According to GGA-PBEsol, a neutral Au vacancy (site 3 of 3) in Y3Au4 (R-3) (28-atom cell, Au-rich) has a formation energy of 1.92 eV. At the MACE-MPA-0 (machine-learned potential) level, the neutral V_N defect in ZrN (P6_3/mmc) (36-atom supercell, Zr-rich conditions) shows a formation energy of -0.40 eV. According to GGA-PBE, a neutral Li vacancy (site 1 of 2) in Li2TaNbO6 (R3) (40-atom cell, from the pure elements) has a formation energy of 4.97 eV. At the GGA-PBE level, the neutral V_La defect in LaCo2C2 (I4/mmm) (vs. pure elements, 25 atoms/cell) (remark: doubtful: it includes the strain energy of another functional's geometry) shows a formation energy of 1.25 eV. According to LDA, the neutral V_Se defect (site 3 of 4) in a sheet of GeSb2Se4 (vs. pure elements, 28 atoms/cell) (remark: doubtful: it includes the strain energy of another functional's geometry) has a formation energy of 1.71 eV. At the GGA-PBE level, the neutral V_As defect in Al2PAs (P3m1) (vs. pure elements, 36 atoms/cell) shows a formation energy of 3.85 eV. At the PBE+D3 level, a neutral In-on-Ga antisite in InGaZnO4 (Imma) (28-atom cell, from the pure elements) (remark: doubtful: it includes the strain energy of another functional's geometry) shows a formation energy of 1.29 eV. According to PET-OMat-S (machine-learned potential), the neutral V_N defect (site 2 of 4) in Sc2InN3 (C2/m) (vs. pure elements, 24 atoms/cell) has a formation energy of 2.18 eV. At the GGA-PBEsol level, the neutral V_C defect (next to 4 Mo and 2 W) in WMoC2 (Pmm2) (vs. pure elements, 32 atoms/cell) shows a formation energy of 2.48 eV. According to AM05, the neutral Y_i defect in YScN2 (C2/m) (vs. pure elements, 32 atoms/cell) (remark: doubtful: it includes the strain energy of another functional's geometry) has a formation energy of 5.01 eV. According to AM05, the neutral V_P defect in LuNiP (F-43m) (vs. pure elements, 24 atoms/cell) (remark: doubtful: it includes the strain energy of another functional's geometry) has a formation energy of 4.94 eV. At the SevenNet-0 (machine-learned potential) level, a neutral O vacancy (4-fold site) in ZrO2 (Pca21) (24-atom cell, O-rich) shows a formation energy of 6.09 eV. According to GGA-PBEsol, a neutral Se-on-Te antisite in CdZnSeTe (R3m) (28-atom cell, from the pure elements) has a formation energy of -0.37 eV. At the SevenNet-0 (machine-learned potential) level, the neutral V_O defect (next to 4 Zn) in CdZnO2 (P3m1) (vs. pure elements, 32 atoms/cell) shows a formation energy of 3.86 eV. According to r²SCAN, the neutral V_Se defect (6-fold site) in Ti3Se4 (P6_3/m) (28-atom supercell, Se-rich conditions) (remark: doubtful: it includes the strain energy of another functional's geometry) has a formation energy of 3.62 eV. According to r²SCAN, the neutral C_i defect in bct Sn (I4/mmm) (vs. pure elements, 32 atoms/cell) (remark: doubtful: it includes the strain energy of another functional's geometry) has a formation energy of 2.22 eV. According to GGA-PBEsol, the neutral H_i defect in η-carbide-type Zr4Pd2O (vs. pure elements, 28 atoms/cell) has a formation energy of -0.49 eV. At the GGA-PBEsol level, the neutral N_i defect in WMo2C3 (P-6m2) (vs. pure elements, 24 atoms/cell) shows a formation energy of 3.77 eV. According to MACE-MPA-0 (machine-learned potential), the neutral V_Hf defect in Zn2HfSnO6 (R3) (vs. pure elements, 40 atoms/cell) has a formation energy of 15.32 eV. At the WC level, a neutral Cd-on-Zn antisite (site 1 of 2) in Mg3CdZn2O6 (P3m1) (36-atom cell, from the pure elements) (remark: doubtful: it includes the strain energy of another functional's geometry) shows a formation energy of 1.02 eV. According to MACE-MPA-0 (machine-learned potential), the neutral Al_i defect in GaAlAs2 (P3m1) (-0.8% biaxial (0001) strain, 36-atom supercell, elemental reference states) has a formation energy of 1.50 eV. At the PET-OMAD-S (machine-learned potential) level, a neutral C interstitial in Ti2CSn MAX phase (P63/mmc) (under +1.6% of biaxial strain in the (0001) plane (on the ordered crystal's own axes), 32-atom cell, from the pure elements) shows a formation energy of 2.23 eV. At the PET-OMat-S+D3(BJ) (machine-learned potential) level, the neutral V_Hf defect in HfZrO4 (P2_1/m) (vs. pure elements, 24 atoms/cell) shows a formation energy of 14.23 eV. At the GGA-PBE level, the neutral As_Bi defect in BiInAsSb (R3m) (vs. pure elements, 28 atoms/cell) (remark: doubtful: it includes the strain energy of another functional's geometry) shows a formation energy of -0.26 eV.